Calculated properties

Q: What does r²SCAN give for the 11 non-hydroxyl O atoms (those within 4 Å of the defect) at an O vacancy holding two H (charge +2; as one H on metal and a hydroxyl; the missing O was bonded to 2 In and 1 Ga; nearest metals Ga at 1.7 Å, In at 2.0 Å, In at 2.3 Å, In at 3.6 Å and Zn at 4.6 Å) in low-density a-InGaZnO4 (ρ = 4.75 g/cm³) (remark: not checked against measurements; a learned potential made the glass; without the cell's charged background, about 0.2 eV higher per unit of positive charge)?
A: The mean initial-state O 1s binding-energy shift (relative to the same atoms without the defect) is 0.32 eV.